{"formula": "CsVP₂", "sg": "Fd3̄m, cubic", "xc": "HSE06", "minimum optical phonon frequency ω_min at the Γ point (imaginary modes negative) [cm-1]": 30.84}
{"formula": "HfCuP", "sg": "P6̄m2, hexagonal", "xc": "r²SCAN", "formation energy [eV atom⁻¹]": -0.81}
{"formula": "Hf₂ZrN", "sg": "Cmmm, orthorhombic", "xc": "HSE06", "minimum optical phonon frequency ω_min at the Γ point (imaginary modes negative) [cm-1]": 114.6}
{"formula": "Si₄Se₇S", "sg": "P3m1, trigonal", "xc": "r2SCAN+D4", "theoretical bandgap [eV]": 0.76}
{"formula": "VRuCo₂", "sg": "P4/mmm, tetragonal", "xc": "BEEF-vdW", "average volume per atom [Å³ per atom]": 11.9}
{"formula": "Cu₂MgCl₄", "sg": "P4̄2m, tetragonal", "xc": "PBEsol", "average volume per atom [Å³ per atom]": 21.5}
{"formula": "Sc₄S", "sg": "R3̄m, rhombohedral", "case": "under 0.5 GPa pressure", "xc": "HISS", "theoretical bandgap [eV]": 0.00}
{"formula": "Pb₂Zn₂Se₃Te", "sg": "Cm, monoclinic", "xc": "r2SCAN+rVV10", "formation energy [eV atom⁻¹]": -0.57}